With r2SCAN with HSE06 band edges, we obtain for a F interstitial in rhombohedral dysprosium oxyfluoride (in the growth that favours it most) a defect formation energy ΔH_D,q (q = +3, E_F = E_V) of -0.93 eV and a defect formation energy ΔH_D,q (q = +1, E_F = E_V) of 0.53 eV.

With r2SCAN, we obtain for Zn2VO3(PO4) [Cm] a hole-polaron mass m_pol of 5.4 m_e.

Calculations on Bi1 Cr1 Te2 [R-3m] with r2SCAN + SOC yield an orbital contribution to the Cr magnetic moment with spins oriented along the c axis of 0.023 μB, an orbital contribution to the Te magnetic moment with spins oriented along the c axis of 0.021 μB, an orbital moment μ_L of Bi for spins parallel to the a axis of 0.005 μB and an orbital moment μ_L of Te for spins parallel to the a axis of 0.016 μB.

With r2SCAN+rVV10 shifted to the HSE06 gap, we obtain for C16H8Cl2Cu2N4O2 [P-1] a direct-transition absorption coefficient α(589 nm) of 7.3 per μm and a theoretical maximum power conversion efficiency of a 0.5 μm thick solar cell from direct absorption of 21.6 %.

With GW (G0W0@r2SCAN), we obtain for Rh1 S1 Sb1 [P213] a theoretical direct band gap of 1.64 eV, a theoretical energy gap including spin-orbit interaction of 1.29 eV and a theoretical direct band gap with SOC of 1.58 eV.

Calculations on Cr(C3H6O)2(SCN)2 [P-1] with r2SCAN + SOC yield a Cr orbital moment for magnetization along [1 0.73 0.56] of -0.029 μB and a Cr orbital moment for magnetization along [0.04 −0.54 1] of -0.011 μB.

Calculations on C24H8 [Cmc21] with r2SCAN+rVV10 yield a ⟨q_Bader⟩(C) of -0.03 e and a ⟨q_Bader⟩(H) of 0.08 e.

With r2SCAN+rVV10, we obtain for Cl6 Na1 Pu1 Rb1 [P-31c] a theoretical energy gap including spin-orbit interaction of 1.13 eV.

With r2SCAN, we obtain for Cu1 H2 O12 Se4 Sr2 [P-1] (at 300 K) a κ_lat (c axis) of 1.9 W/mK.

With r2SCAN, we obtain for Au-197 Mossbauer data on Au1 Ga4 Pd3 Sr2 [P-4m2] a gold quadrupole splitting Δ of 1.92 mm/s, a principal EFG component V_zz at the Au site of 18.1 ×10²¹ V/m² and an asymmetry parameter η of the Au EFG tensor of 0.00.

With HSE06 + SOC, we obtain for positive charge carriers (holes) in beta-gallium telluride a maximum PF/τ at 900 K of 15 ×10¹⁰ W/(m K² s).

Calculations on NaSbS2 (sodium antimony disulfide) [C2/m] with r2SCAN shifted to the HSE06 gap yield a 589 nm refractive index of 2.76.